Computed values

DFT-LDA predicts that tetragonal ordered Ge0.2Si0.8C [I-4m2] (uniaxial strain ε = +1.2% along [110]) (remark: doubtful) has an average electron effective mass of 0.29 mₑ.
DFT-LDA predicts that tetragonal Co-Ni-Al compound CoNiAl2 [P4/mmm] (ε_biax = +3% in the (001) plane) has a theoretical band gap E_g of 0.00 eV.
SevenNet-0 (machine-learned potential) predicts that AlSc2InN4 [P4/mmm] has a wavenumber of the lowest-lying optical phonon at the Brillouin zone centre (negative if imaginary) of -329.2 cm⁻¹.
DFT (PBEsol) gives orthorhombic TiNbSiGe [Pmm2] a volume per atom of 15.5 Å^3/atom.